DFT results

compound	symmetry	system	theory	calculated smallest direct gap [eV]	lab value
berndtite (SnS2)	P-3m1	2D sheet, 4L	HSE06@PBE	2.505	bulk SnS2 (CdI2 type, P-3m1): smallest direct gap = 2.88 eV (single crystal, forbidden direct transitions, optical absorption)